We ran HSE06 on cubic perovskite TlNiF3 (Pm-3m) and found that its hole conductivity effective mass (directional harmonic mean) is 1.602 m_0 and its largest on-site spin moment is 1.800 μB.
When BaSnO3 (R-3) (at 10 GPa) is calculated with QSGW, the calculated Eg is 6.0 eV. Experiment gives BaSnO3 (Pm-3m) at ambient pressure a band gap of 3.0 eV.
When K2GeCl6 (I4/m) is calculated with PBEsol+D3 (remark: doubtful), the incompressibility is 22 GPa.
When CsMnFeCl6 (P-31m) is calculated with PBEsol, the ΔEf is -1.2 eV/atom.